gas-phase dissociative electron attachment e⁻ + ZrMe4 → ZrMe3⁻ + CH3 by r2SCAN-D4//ωB97X-D3(BJ) (remark: not checked against measurements) -> thermodynamic threshold (T = 0 K) 2.64 eV
gas-phase reaction GeEtCl3 → GeEtCl2 + Cl by a collision-limit estimate on CCSD(T)//PBE0-D3(BJ) (remark: not checked against measurements) -> log10 of the upper-bound first-order rate constant (s⁻¹) in the high-pressure limit at 200 °C -26.0, log10 of the upper-bound first-order rate constant (s⁻¹) in the high-pressure limit at 300 °C -18.5, log10 of the upper-bound first-order rate constant (s⁻¹) in the high-pressure limit at 400 °C -13.2
SiBr4 adsorbate on the Si termination of hexagonal MoSi2(10-11) by optB88-vdW//rev-vdW-DF2 (remark: the same calculation in rev-vdW-DF2 missed its lab check) -> adsorption energy (negative values indicate binding) -0.66 eV, formation energy E_f with respect to gaseous HBr, SiH4 and H2 -3.74 eV
the gas-phase dissociative ionization e⁻ + Mo(CO)5(PH3) → Mo(CO)4(PH3) + CO⁺ + 2 e⁻ by PBE0-D3(BJ)//ωB97X-D3(BJ) (remark: not checked against measurements) -> thermodynamic threshold (T = 0 K) 15.75 eV
bare W(110), reaction Ru(tmm)(CO)3 → Ru(tmm)(CO)2* + CO* (Ru(tmm)(CO)3 = tricarbonyl(trimethylenemethane)ruthenium) at a full inhibitor layer of acetic acid (bound by AcOH → C2H3O2* + ½ H2; 7.4 per nm²), 1.48 nm² cell by optB88-vdW//r2SCAN+rVV10 (remark: not checked against measurements; from a constrained structure, not a true saddle) -> energy of the transition state with respect to the separated reactants 6.77 eV, transition-state energy relative to the adsorbed state 7.24 eV, ETS(inhibited) − ETS(uninhibited), each at its best site 11.32 eV
InP (space group F-43m) doped with 3.1×10²⁰ cm⁻³ S occupying 1.56% of the P sublattice, regular array of uncharged dopant atoms, r2SCAN+rVV10-optimized cell of the undoped host, spin-orbit effects omitted by DFT (r2SCAN) (remark: not checked against measurements) -> electron–dopant scattering potential (rms matrix element × cell volume) for states 0.93 Å⁻¹ apart and 0.88 eV from the band edge 130 eV Å³
gas-phase reaction Ge2H6 + HF → GeH2(GeH3)F + H2 by CCSD(T)//PBE0-D3(BJ) -> reaction enthalpy at 298 K -30.3 kJ mol⁻¹
HfSiO4 in the amorphous state, reaction Hf-O + H2O → Hf-OH + H-O of one molecule with one Hf-O bond, for cleavage of one 2.1 Å bond selected for a low transition-state energy, where the attacked Hf has 5 O neighbors and the departing O has 3 Hf neighbors, with angles of 97° and 108° to the bond at that O by transition-state theory on r2SCAN+rVV10 (remark: not checked against measurements; a learned potential made the glass; the attacked bond doesn't fully break; no tunnelling or back reaction) -> decadic logarithm of the kinetic prefactor in s⁻¹ with the zero-point vibrational term at 25 °C 14.9, decadic logarithm of the kinetic prefactor in s⁻¹ with the zero-point vibrational term at 400 °C 13.8, decadic logarithm of the kinetic prefactor in s⁻¹ with the zero-point vibrational term at 900 °C 13.4
Pt lattice-matched in-plane to an Al(110) substrate by rev-vdW-DF2 (remark: the same calculation in r2SCAN+rVV10 missed its lab check on wetting; the first layer mixes with or tears the substrate; a form with a torn or sheared substrate is lower) -> energy to add 2 monolayers together from the unstrained bulk metal, per cell with one atom in each -1.10 eV
bare TiN(100), Si atom (bonded to 3 Cl, and to Ti of the surface) of intact adsorbed Si2Cl6, coverage 0.86 per nm² by PBEsol ΔSCF on r2SCAN+rVV10 geometries (remark: its lab check passed, but had no case like this; partly dissociated, with a bond stretched by over 18%) -> Si 2p3/2 BE (vs. EF, one-point calibration to experiment) 101.65 eV
one Ta atom filling a single Si vacancy in the top atomic layer of the Si-terminated (10-12) facet of TaSi2 by rev-vdW-DF2 (remark: this method missed its lab check on pure metals) -> formation energy of substitutional Ta on the Si site (referenced to the elemental solids) 2.19 eV, energy of segregation from the corresponding site 4.2 Å deep to this site (negative if favorable) 0.38 eV
clean (111) surface of iridium, surface Ir atom (bonded to H and 9 Ir; level with the adsorbate-free surface's top heavy atom; one of 2 alike) beside reacted SiH2Cl2 (split into Cl2Si (on Ir) and 2 × H (on Ir)), surface coverage 0.98 nm⁻² by r2SCAN+rVV10 (remark: other products may be lower) -> bonded Ir–H distance 1.87 Å, minimum Ir–Ir bond length 2.63 Å, max. Ir-Ir bond distance 2.76 Å
gas-phase reaction Hf(OMe)3(SH) → Hf(OMe)3 + SH by a collision-limit estimate on ωB97M(2)//PBE0-D3(BJ) (remark: not checked against measurements) -> log10 of the upper-bound first-order rate constant (s⁻¹) in the high-pressure limit at 200 °C -24.8, log10 of the upper-bound first-order rate constant (s⁻¹) in the high-pressure limit at 300 °C -17.1, log10 of the upper-bound first-order rate constant (s⁻¹) in the high-pressure limit at 400 °C -11.7
substrate-free 1L black phosphorus (phosphorene) with one adsorbed Na atom by hybrid DFT (HSE06) (remark: depends on the cell's size; such values missed their lab check) -> (+/0) defect level above the top of the valence band 1.06 eV, (+/0) defect level below the bottom of the conduction band 0.53 eV, ε(+1/0) − E_vac -4.40 eV, (0/-) defect level above the top of the valence band 1.80 eV, (0/-) defect level below the bottom of the conduction band -0.20 eV, ε(0/-1) − E_vac -3.66 eV
gaseous RuH3, name: ruthenium trihydride by ωB97X-D3(BJ) -> E_ZPE 0.530 eV
SiHN(C(CH3)(NCH3))(CH3) on Cu(111) by RPBE//rev-vdW-DF2 (remark: the same calculation in rev-vdW-DF2 missed its lab check) -> formation energy w.r.t. CH4(g) + NH3(g) + SiH4(g) + H2(g) 5.69 eV